Crystal & Symmetry & Case & Method & Remark & Result \\
\hline
4H-SiC & P63mc & Sc on Si's site next to vanadium (V, which isn't a vacancy) on Si's site, 4H polytype, charge +1, spin 1/2, on the quasi-cubic site of Si and the quasi-cubic site of Si, about C1 symmetry, nucleus: Sc with 5 C at 2.08 to 2.94 Å, part of the defect, 2.17 Å from the atom with the most spin & hybrid DFT (HSE06) & not checked against measurements & ⁴⁵Sc quadrupolar coupling constant CQ -14.1 MHz; quadrupole asymmetry parameter 0.53 \\
2H-AlN & - & beryllium–scandium defect pair (Be(Al)–Sc(Al)), charge +1, spin 1, about C1 symmetry, nucleus: Sc with 4 N at 2.02 to 2.14 Å, part of the defect, 3.77 Å from the atom with the most spin & hybrid DFT (HSE06) & not checked against measurements & ⁴⁵Sc quadrupolar coupling constant CQ -19.1 MHz; quadrupole asymmetry parameter 0.49 \\
o-HfO2 & Pca21 & carbon–scandium defect pair (C(O)–Sc(Hf)), charge 0, spin 1/2, on the O site with 3 Hf at a mean 2.10 Å, about C1 symmetry, nucleus: Sc with 6 O at 2.05 to 2.31 Å and 1 C at 2.21 Å, part of the defect, 2.21 Å from the atom with the most spin & PBEsol on HSE06 geometries & not checked against measurements; this charge is never the stable one; the electron may be partly the host's own & ⁴⁵Sc quadrupolar coupling constant CQ 24.8 MHz \\